Compound	Symmetry	Case	Functional	Remark	Result	measured
HfZr2O	C2/c	(31-1) surface	r²SCAN	-	surface energy σ 1.97 J/m^2	-
MgZr(PO4)2·4H2O	#2	-	HSE06	-	calculated bandgap energy 6.47 eV	-
MgAg7Zn4	#2	(001) slab	RPA, on RPBE's structures	relaxed again to a volume 8% larger than its try's	RPA adsorption energy of CO 0.04 eV	-
hcp magnesium metal	#194	(10-10) slab	r2SCAN+rVV10	-	work function 3.73 eV	Mg (P63/mmc): work function 3.64 eV (clean surface in vacuum)